DFT results

gaseous PtCl2(tmeda), name: dichloro(tetramethylethylenediamine)platinum; ωB97M-V//ωB97X-D3(BJ); cation energy change on optimisation from the neutral molecule's geometry: -0.16 eV
gaseous Pt(OH)(Me-amd), name: (N,N'-dimethylacetamidinato)(hydroxo)platinum; ωB97M-V//ωB97X-D3(BJ); cation energy change on optimisation from the neutral molecule's geometry: -0.30 eV; E(anion, rearranged minimum) − E(anion, neutral geometry): -1.62 eV
gaseous Al(OH)(Me-amd)2, name: bis(N,N'-dimethylacetamidinato)(hydroxo)aluminium; ωB97M-V//ωB97X-D3(BJ); cation energy change on optimisation from the neutral molecule's geometry: -0.42 eV
gaseous Nb(CF3)Cl4, name: tetrachloro(trifluoromethyl)niobium; ωB97M-V//ωB97X-D3(BJ); cation energy change on optimisation from the neutral molecule's geometry: -1.83 eV; ΔE_relax (anion, neutral geometry → anion geometry): -0.54 eV
gaseous Rh(iPr-amd)(C2H4), name: (N,N'-diisopropylacetamidinato)(ethylene)rhodium; ωB97M-V//ωB97X-D3(BJ); cation energy change on optimisation from the neutral molecule's geometry: -0.34 eV; ΔE_relax (anion, neutral geometry → anion geometry): -0.73 eV
gaseous Mn(CF3)(CO)5, name: pentacarbonyl(trifluoromethyl)manganese; ωB97M-V//ωB97X-D3(BJ); cation energy change on optimisation from the neutral molecule's geometry: -0.52 eV
gaseous MgCp(vinyl), name: (cyclopentadienyl)(vinyl)magnesium; ωB97M-V//ωB97X-D3(BJ); cation energy change on optimisation from the neutral molecule's geometry: -0.61 eV
gaseous PdCl2(cod), name: dichloro(1,5-cyclooctadiene)palladium; ωB97M-V//ωB97X-D3(BJ); cation energy change on optimisation from the neutral molecule's geometry: -0.55 eV; E(anion, rearranged minimum) − E(anion, neutral geometry): -0.75 eV
gaseous GaCl2(hmds), name: (bis(trimethylsilyl)amido)dichlorogallium; ωB97M-V//ωB97X-D3(BJ); cation energy change on optimisation from the neutral molecule's geometry: -0.56 eV
gaseous SeH(hmds), name: (bis(trimethylsilyl)amido)hydridoselenium; ωB97M-V//ωB97X-D3(BJ); cation energy change on optimisation from the neutral molecule's geometry: -1.28 eV
gaseous VH(NHMe)3, name: hydridotris(methylamido)vanadium; ωB97M-V//ωB97X-D3(BJ); cation energy change on optimisation from the neutral molecule's geometry: -0.77 eV
gaseous Pt(CO)3(py), name: tricarbonyl(pyridine)platinum; ωB97M-V//ωB97X-D3(BJ); cation energy change on optimisation from the neutral molecule's geometry: -1.18 eV